Task: estimate the PBEsol result for CdGaAsS (R3m, rhombohedral) (remark: doubtful).
Answer: lattice thermal conductivity in the c direction at 300 K 11.85 W/(m K)

Q: What does PET-OMat-S (machine-learned potential) give for RbLuS2 (P6_3/mmc, hexagonal) (with the lattice vectors of RbScS2) (remark: without LO-TO splitting)?
A: The highest phonon wavenumber at q = 0 (without LO–TO splitting) is 309 cm⁻¹.